Computed values

Si in Fd-3m, in tension along [111], other stresses relaxed by r²SCAN -> elastic strain energy per atom under a tensile strain of 1% 1.2 meV per atom, elastic strain energy per atom under a tensile strain of 2.5% 7.4 meV per atom, elastic strain energy per atom under a tensile strain of 5% 28.8 meV per atom, elastic strain energy per atom under a tensile strain of 7.5% 62.8 meV per atom, elastic strain energy per atom under a tensile strain of 10% 107.7 meV per atom, elastic strain energy per atom under a tensile strain of 12.5% 161.4 meV per atom